{"compound": "Ti₁₂Mg₅LiO₃₀(010)", "space_group": "Amm2, no. 38", "method": "r2SCAN", "surface energy [J/m²]": 0.90}
{"compound": "Mo₄LaNa₃O₁₂(310)", "space_group": "Im3̄, no. 204", "method": "r2SCAN", "surface energy [J/m²]": 1.34}
{"compound": "TlInTeO6", "space_group": "P42nm", "system": "(101) surface", "method": "r²SCAN+rVV10", "surface energy [J/m²]": 1.28}
{"compound": "Ru₂Bi₅O₁₂(201̄)", "space_group": "C2/m, no. 12", "method": "r2SCAN", "surface energy [J/m²]": 0.45}
{"compound": "Ga₂Sr₂Se₅(012)", "space_group": "Pbca, no. 61", "method": "r²SCAN+rVV10", "surface energy [J/m²]": 0.63}
{"compound": "AlIr₂TaSb₂(110)", "space_group": "I4̄2d, no. 122", "method": "r²SCAN+rVV10", "surface energy [J/m²]": 1.79}
{"compound": "TcCuO₄(011̄3)", "space_group": "P3₁21, no. 152", "method": "r²SCAN+U+rVV10", "remark": "perhaps lowered by a distortion", "surface energy [J/m²]": 0.41}
{"compound": "InZn₂AgS₄(001)", "space_group": "I4̄2m, no. 121", "method": "r2SCAN", "surface energy [J/m²]": 0.63}
{"compound": "InGaF4", "space_group": "P21/c", "system": "(11-1) surface", "method": "r2SCAN", "surface energy [J/m²]": 0.37}
{"compound": "Ag2BiBr2F3", "space_group": "C2/m", "system": "(401) surface", "method": "r2SCAN", "surface energy [J/m²]": 0.13}
{"compound": "In₂PtPdBa(113)", "space_group": "P4/nmm, no. 129", "method": "r2SCAN", "surface energy [J/m²]": 0.82}
{"compound": "BaSb₂O₆(101̄1)", "space_group": "P3̄1m, no. 162", "method": "r2SCAN", "surface energy [J/m²]": 0.88}
{"compound": "Bi₇Na₃K₃Te₁₄(112̄3)", "space_group": "R3̄, no. 148", "method": "r²SCAN+rVV10", "surface energy [J/m²]": 0.34}
{"compound": "Sr₃SO₄F₄(021)", "space_group": "Pmma, no. 51", "method": "r2SCAN", "surface energy [J/m²]": 0.47}
{"compound": "PdMg₂O₄(211)", "space_group": "Imma, no. 74", "method": "r2SCAN", "surface energy [J/m²]": 1.61}
{"compound": "Ni6RuZn", "space_group": "I41/amd", "system": "(105) surface", "method": "r2SCAN", "surface energy [J/m²]": 2.18}
{"compound": "W₄Y₉LiO₂₄(101̄)", "space_group": "P1̄, no. 2", "method": "r2SCAN", "surface energy [J/m²]": 1.46}
{"compound": "Pd₂₀NiMn₅I₂(001)", "space_group": "P4mm, no. 99", "method": "r2SCAN", "surface energy [J/m²]": 0.07}
{"compound": "Bi₂O₆S(101̄)", "space_group": "C2/c, no. 15", "method": "r2SCAN", "surface energy [J/m²]": 0.43}
{"compound": "GdFeO3-type PaNaO₃(101)", "method": "r2SCAN", "surface energy [J/m²]": 1.06}
{"compound": "Y6Pt7Cu", "space_group": "R-3", "system": "(3-2-12) surface", "method": "r2SCAN", "surface energy [J/m²]": 1.19}
{"compound": "Ga3TcN4", "space_group": "Pmn21", "system": "(110) surface", "method": "r2SCAN", "surface energy [J/m²]": 1.26}
{"compound": "OsTaHf₂(110)", "space_group": "Fm3̄m, no. 225", "method": "r2SCAN", "surface energy [J/m²]": 2.18}
{"compound": "RuSc₃Br₄(130)", "space_group": "I4/m, no. 87", "method": "r²SCAN+rVV10", "surface energy [J/m²]": 0.16}